Simulation summary

Q: What does HSE06 on r2SCAN geometries give for an O atom (bonded to 2 In and 1 Ga; to 2 In, 1 Ga and 1 Zn without the defect; 2.83 Å from the defect) at an O vacancy (charge 0; the missing O was bonded to 1 In, 1 Ga and 2 Zn; nearest metals In at 1.7 Å, Ga at 1.7 Å, Zn at 2.4 Å, Zn at 2.8 Å and In at 3.6 Å) in InGaZnO4 with an amorphous structure (remark: such values missed their lab check; a learned potential made the glass; the sign means little, as η is near 1)?
A: The ¹⁷O NMR quadrupolar coupling parameter C_Q is 3.84 MHz.